formula & symmetry & case & method & result \\
\hline
orthorhombic Ag3Sn(100) slab & Pmmn, #59 & 4.7 Å thick film & LDA & specific surface energy 0.9 J/m^2 \\
Hg2STe & R3m & (11-20) surface, 4.4 Å film & LDA & valence band maximum below the vacuum level 5.4 eV \\